DFT results

P replacing Ni at a (110) twin boundary in NiSi (MnP-type), 1.47 solute atoms per nm² / RPBE (remark: not checked against measurements) / segregation energy from the same sort of site in bulk NiSi (negative if bound) (most stable site): -0.50 eV